Formula; Space group; Case; Theory; Remark; Formation energy [eV]
Y4GeBi2Te; P2/m; neutral Bi vacancy (site 1 of 2), 32-atom cell, from the pure elements; PET-OMAD-S (machine-learned potential); -; 2.73
trigonal Sc3PdGa5; P31m; neutral point defect Ga(i), relative to the pure elements, supercell of 27 atoms; PET-MAD-S 1.6 (machine-learned potential); -; 2.92
monoclinic InAlP2; Cm; neutral point defect V(In) (site 3 of 3), relative to the pure elements, supercell of 36 atoms; LDA; doubtful: it includes the strain energy of another functional's geometry; 3.24
monoclinic RuPtO4; P21/c; neutral point defect B(i), relative to the pure elements, supercell of 24 atoms; r2SCAN; -; -0.95
Ca3YPt4; I4/mmm; neutral Y vacancy, 32-atom cell, from the pure elements; HSE06; doubtful: it includes the strain energy of another functional's geometry; 4.48
Sc2HfIr9; P4/mmm; neutral Sc vacancy, 24-atom cell, from the pure elements; HSE06; doubtful: it includes the strain energy of another functional's geometry; 5.73
triclinic Bi2S3 (bismuth sulfide); P-1; neutral point defect V(S) (6-fold site), 30-site supercell, μ_Bi at the Bi-rich limit; optB88-vdW; doubtful: it includes the strain energy of another functional's geometry; 1.41
orthorhombic MgY2S4; Cmc21; neutral point defect Y(Mg), relative to the pure elements, supercell of 28 atoms; PET-OMat-S (machine-learned potential); -; -1.43
tetragonal CaIn6Ga; P4/mmm; neutral point defect V(In) (site 1 of 2), relative to the pure elements, supercell of 32 atoms; r2SCAN; -; 0.60
tetragonal MgNiSi; P4/nmm; neutral point defect Ni(Mg), relative to the pure elements, supercell of 48 atoms; r2SCAN; -; 1.01
orthorhombic Hf3N2O3; Cmc21; neutral point defect N(i), relative to the pure elements, supercell of 32 atoms; r²SCAN+D3(BJ)-ATM; doubtful: it includes the strain energy of another functional's geometry; 1.54
W3MoSe2Te6; P-6m2; neutral Te vacancy (site 1 of 3), 36-atom cell, from the pure elements; r²SCAN+rVV10; -; 2.64